Simulation summary

Task: estimate the DFT-LDA result for a Cu_i[0] center in Zr5CuSn3 [P63/mcm] (36-site supercell).
Answer: average DOS within approximately ±0.4 eV of the Fermi level 0.714 states/eV per atom

Q: What does DFT (PBEsol) give for Hf2Ti2NbC3N2 [Imm2]?
A: The average DOS within approximately ±0.4 eV of the Fermi level is 0.306 states/eV per atom and the formation energy referenced to the Imm2 phases of Hf2Ti2NbN5 and Hf2Ti2NbC5 is -41.46 meV/atom.

Q: What does r2SCAN meta-GGA give for a Ge_Si center (next to 1 Mo, 6 Si, 4 Ti and 1 W) in Ti2WMoSi4 [Pmm2] ((001) biaxial strain ε∥ = +1.5% (ordered-cell indexing), 25% Ge)?
A: The average DOS within approximately ±0.4 eV of the Fermi level is 0.418 states/eV per atom.

Q: What does DFT (PBE) give for a V_N[0] center (site 1 of 2) in HfTi2N3 [Immm] (30-site supercell)?
A: The average DOS within approximately ±0.4 eV of the Fermi level is 0.426 states/eV per atom.

Q: What does r²SCAN+D3(BJ) give for a V_S[0] center (next to 1 Ge and 2 Si) in SnSiGe2S4Se4 [Pm] (24-site supercell) (remark: doubtful)?
A: The average DOS within approximately ±0.4 eV of the Fermi level is 0.089 states/eV per atom.

Task: estimate the DFT (PBE) result for a Cr_V center (site 2 of 2) in V2TaTiC4 [P2/c] (x_Cr = 12.5%).
Answer: average DOS within approximately ±0.4 eV of the Fermi level 0.428 states/eV per atom, spin polarization near the Fermi level 1.30 %, total magnetization of the cell 1.404 μ_B and maximum site-projected spin moment 1.269 μ_B

Q: What does DFT (PBEsol) give for V5B2Si [Fmmm]?
A: The average DOS within approximately ±0.4 eV of the Fermi level is 0.471 states/eV per atom.

Q: What does DFT (PBEsol) give for a V_B[0] center (3-fold site) in Ta3B4 [Immm] (35-site supercell)?
A: The average DOS within approximately ±0.4 eV of the Fermi level is 0.235 states/eV per atom.

Q: What does DFT-LDA give for a F_O center (next to 1 Nb and 2 V) in Nb2WVO8 [P2/m] (x_F = 6.25%) (remark: doubtful: the cells may differ in a second way, such as a distortion that only some of them made, so their differences needn't come from the stated change)?
A: The average DOS within approximately ±0.4 eV of the Fermi level is 0.414 states/eV per atom, the total magnetization of the cell is 0.000 μ_B and the maximum site-projected spin moment is 0.000 μ_B.

Q: What does PBE+D3 give for a Cd_In center (site 3 of 5) in La3In8Pb [Pmmm] (x_Cd = 12.5%) (remark: doubtful)?
A: The average DOS within approximately ±0.4 eV of the Fermi level is 0.448 states/eV per atom.

Task: estimate the optB88-vdW result for Mo3ReS8 [Imm2].
Answer: average DOS within approximately ±0.4 eV of the Fermi level 0.242 states/eV per atom

Q: What does r2SCAN meta-GGA give for an As_Se center (site 7 of 7) in Ti4SSe7 [Pm] (site fraction 1/28)?
A: The average DOS within approximately ±0.4 eV of the Fermi level is 0.290 states/eV per atom.

Task: estimate the PW91 result for a Ru_Ir center in gamma-Ir2Zn11 (site fraction 1/4) (remark: doubtful).
Answer: average DOS within approximately ±0.4 eV of the Fermi level 0.382 states/eV per atom

Task: estimate the r2SCAN meta-GGA result for Al substituting for Si (6-fold site) in Ir2Si3 [P-3m1] (1 in 18).
Answer: average DOS within approximately ±0.4 eV of the Fermi level 0.174 states/eV per atom

Q: What does DFT (PBEsol) give for Li9Al4 [C2/m]?
A: The average DOS within approximately ±0.4 eV of the Fermi level is 0.261 states/eV per atom.

Task: estimate the DFT (PBE) result for a neutral Zr-on-Nb antisite in Zr2NbMoC4 [C2/m] (32-atom cell).
Answer: average DOS within approximately ±0.4 eV of the Fermi level 0.360 states/eV per atom

Q: What does GFN1-xTB (tight binding) give for a W_Mo center in NbMoSe4 [P-6m2] (site fraction 1/4)?
A: The average DOS within approximately ±0.4 eV of the Fermi level is 0.562 states/eV per atom.

Task: estimate the rev-vdW-DF2 result for Hg substituting for Ag (9-fold site) in RbAg4In6 [P-6m2] (8.33% Hg).
Answer: average DOS within approximately ±0.4 eV of the Fermi level 0.379 states/eV per atom

Q: What does revTPSS give for PdSbTe [P213]?
A: The average DOS within approximately ±0.4 eV of the Fermi level is 0.444 states/eV per atom.

Q: What does DFT (PBE) give for Rb6PAs [P-6m2]?
A: The average DOS within approximately ±0.4 eV of the Fermi level is 0.144 states/eV per atom.

Task: estimate the DFT-LDA result for an Au_Cu center in CuSnO2 [P4mm] (site fraction 1/8) (remark: doubtful).
Answer: average DOS within approximately ±0.4 eV of the Fermi level 0.410 states/eV per atom

Q: What does PBEsol+U give for ZrTiN2 [R-3m]?
A: The average DOS within approximately ±0.4 eV of the Fermi level is 0.372 states/eV per atom.

Task: estimate the WC result for CdGeBi2 [P-4m2].
Answer: average DOS within approximately ±0.4 eV of the Fermi level 0.469 states/eV per atom

Q: What does PBE+D3(BJ) give for AgAl3 [C2/m]?
A: The average DOS within approximately ±0.4 eV of the Fermi level is 0.374 states/eV per atom.

Task: estimate the DFT-LDA result for NiCo2S4 (nickel cobalt sulfide) [I41/amd].
Answer: average DOS within approximately ±0.4 eV of the Fermi level 0.532 states/eV per atom

Task: estimate the r2SCAN meta-GGA result for CdSnSb2 [R3m].
Answer: average DOS within approximately ±0.4 eV of the Fermi level 0.194 states/eV per atom

Task: estimate the DFT (PBEsol) result for a Mn_Fe center in FePt2Co [P4/mmm] (site fraction 1/8).
Answer: average DOS within approximately ±0.4 eV of the Fermi level 0.891 states/eV per atom, spin polarization near the Fermi level -30.91 %, total magnetization of the cell 44.19 μ_B and maximum site-projected spin moment 3.330 μ_B

Task: estimate the r²SCAN+SOC result for a V_Pb[0] center (site 2 of 2) in Ca3La3Pb2 [R-3m] (32-site supercell).
Answer: average DOS within approximately ±0.4 eV of the Fermi level 0.861 states/eV per atom

Task: estimate the RPBE result for a Hf_Ti center (next to 6 Ta and 8 W) in TiTaW2 [P-3m1] (x_Hf = 16.7%).
Answer: average DOS within approximately ±0.4 eV of the Fermi level 0.999 states/eV per atom

Q: What does revPBE give for a V_Hf[0] center in SrHfRu2Si2 [P4mm] (24-site supercell)?
A: The average DOS within approximately ±0.4 eV of the Fermi level is 0.591 states/eV per atom.

Task: estimate the DFT (PBEsol) result for a Sn_Sb center in rock-salt yttrium antimonide (x_Sn = 12.5%) (remark: doubtful).
Answer: average DOS within approximately ±0.4 eV of the Fermi level 0.265 states/eV per atom

Task: estimate the DFT (PBEsol) result for a neutral Fe interstitial in FeGa2Te4 [P-42m] (28-atom cell) (remark: not the ground state).
Answer: average DOS within approximately ±0.4 eV of the Fermi level 0.525 states/eV per atom, spin polarization near the Fermi level -64.42 %, total magnetization of the cell 17.81 μ_B and maximum site-projected spin moment 2.968 μ_B